At the PBEsol on HSE06 geometries level, a substitutional Li impurity at the Ga site paired with a substitutional F impurity at the N site in wurtzite GaN [P63mc, hexagonal] (charge +1, spin 1/2, about Cs symmetry, nucleus: Li with 3 N at 1.92 to 2.37 Å and 1 F at 2.07 Å, part of the defect, 2.37 Å from the atom with the most spin) shows an isotropic HFCC of ⁷Li of -5.15 MHz, an anisotropic ⁷Li hyperfine constant b (A∥ = a + 2b) of 1.67 MHz, a nuclear quadrupole coupling constant of lithium-7 of 0.35 MHz and a spin-up minus spin-down electron count in the atom's Voronoi cell of 0.020 electrons.
At the DD-PBE0 on HSE06 geometries level, a substitutional Na impurity at the Zn site paired with a substitutional Li impurity at the Zn site in wurtzite OZn (charge -1, spin 1/2, about C1 symmetry, nucleus: Li with 4 O at 1.92 to 2.04 Å, part of the defect, 2.04 Å from the atom with the most spin) shows an isotropic HFCC of ⁷Li of -3.46 MHz, an anisotropic ⁷Li hyperfine constant b (A∥ = a + 2b) of 2.67 MHz, a nuclear quadrupole coupling constant of lithium-7 of -0.19 MHz and a spin-up minus spin-down electron count in the atom's Voronoi cell of -0.003 electrons.
At the DD-PBE0 on HSE06 geometries level, La on Hf's site next to interstitial Li in monoclinic HfO2 [P21/c] (charge +2, spin 1, about C1 symmetry, nucleus: Li with 5 O at 1.80 to 2.26 Å and 3 Hf at 2.51 to 2.78 Å, part of the defect, 2.03 Å from the atom with the most spin) shows an isotropic HFCC of ⁷Li of -2.18 MHz, an anisotropic ⁷Li hyperfine constant b (A∥ = a + 2b) of -0.81 MHz, a nuclear quadrupole coupling constant of lithium-7 of 0.20 MHz and a spin-up minus spin-down electron count in the atom's Voronoi cell of -0.008 electrons.
According to HSE06, Li in an interstitial position paired with a substitutional Ga impurity at the Si site in low quartz (O2Si) (charge -1, spin 1/2, about C1 symmetry, nucleus: Li with 4 O at 1.80 to 2.05 Å and 1 Si at 2.63 Å, part of the defect, 2.74 Å from the atom with the most spin) (remark: this charge is never the stable one) has an isotropic HFCC of ⁷Li of 1.70 MHz, an anisotropic ⁷Li hyperfine constant b (A∥ = a + 2b) of 0.89 MHz, a nuclear quadrupole coupling constant of lithium-7 of -0.21 MHz, a η_EFG of 0.53 and a spin-up minus spin-down electron count in the atom's Voronoi cell of 0.004 electrons.
According to DD-PBE0 on HSE06 geometries, Li in an interstitial position paired with substitutional Au in c-Si (charge -1, spin 1/2, about C1 symmetry, nucleus: Li with 1 Au at 2.44 Å and 9 Si at 2.47 to 2.78 Å, part of the defect, 2.71 Å from the atom with the most spin) has an isotropic HFCC of ⁷Li of -0.70 MHz, an anisotropic ⁷Li hyperfine constant b (A∥ = a + 2b) of 0.48 MHz, a nuclear quadrupole coupling constant of lithium-7 of 0.14 MHz and a spin-up minus spin-down electron count in the atom's Voronoi cell of 0.017 electrons.